Computed values

reaction Rh(cod)(Cp)* + O* → Rh(cod)* + cyclo[CH(O)CHCHCHCH]* on Rh(211), cod: 1,5-cyclooctadiene / harmonic transition-state theory on rev-vdW-DF2 (remark: this method missed its lab check on barriers; only an estimate, as no saddle converged) / log10 kb (s⁻¹ per site, unit coverages) at 300 °C: -4.1